compound; system; functional; remark; most-stable-site segregation energy, bulk RuAl same-site reference, negative when bound [eV]
W occupying the Ru sublattice at the Σ9 (221)[1-10] symmetric tilt boundary of CsCl-structured RuAl; solute coverage 1.25 atoms/nm²; PBEsol; not checked against measurements; -1.04